Simulation summary

bare tetragonal SrTiO3(001), SrO-ended, ordered monolayer of the sulfonic acid C8H18O3S (R-SO3H → RSO3* + H*, R = octyl, H* on a surface anion), molecular coverage 4.95 nm⁻², 3 per periodic cell
functional: rev-vdW-DF2
remark: not checked against measurements
SAM formation energy per molecule vs the unfunctionalized surface and gas-phase precursor (negative if exothermic): -3.04 eV
ΔE_rxn per unit area (vs uncoated surface + gas, negative if exothermic): -15.1 eV/nm²

pristine (111) facet of Rh, ordered monolayer of the amine C18H39N (R-NH2 → RNH2*, R = octadecyl), molecular coverage 4.6 nm⁻², 2 per periodic cell
functional: rev-vdW-DF2
remark: not checked against measurements
SAM formation energy per molecule vs the unfunctionalized surface and gas-phase precursor (negative if exothermic): -2.48 eV
ΔE_rxn per unit area (vs uncoated surface + gas, negative if exothermic): -11.4 eV/nm²
work function of the bare surface: 5.46 eV